{"formula": "single Re atom on unsupported 1H-phase MoS₂ monolayer with a pore left by removing one Mo and its full shell of six S", "xc": "HSE06+rVV10 on r2SCAN+rVV10 geometries", "remark": "the same calculation in r2SCAN+rVV10 missed its lab check; includes a lasting relaxation of the sheet; the empty opening is metastable; a lower state that displaces an atom of the sheet isn't counted", "energy relative to an adatom on the pristine sheet at its deepest site [eV]": -5.97}